Y$_5$Ru$_2$ [C2/c, No. 15]; PBE, from the Fermi surface; mean free-carrier plasma frequency ω$_{pl}$ 1.77 eV